Simulation summary

Calculations on α-In₂Se₃-structured Al₂Se₃ bilayer, back to back with the fourfold sides outermost, AbBcA BaCcB → AbBcA CbAaC sliding (stacking sequence read from the bottom up, capital letters denote anions) with r2SCAN+rVV10 (remark: not checked against measurements; a change to the β form may be easier than sliding) yield an interlayer slip barrier of 13.83 meV per unit cell and an interlayer slip barrier per unit interface area of 1.137 meV/Å².